Simulation summary

With r2SCAN+rVV10, we obtain for orthorhombic NiSi (011)/trigonal CaZn2As2 (10-11) (remark: this method failed a lab check: work of separation) a work of separation per unit area of 1.49 J/m².

Calculations on HgI2 on ZrSe3 with HSE06 with r2SCAN's spin-orbit shift yield a theoretical band gap E_g of ZrSe3 of 1.22 eV and a theoretical band gap E_g of HgI2 of 2.56 eV.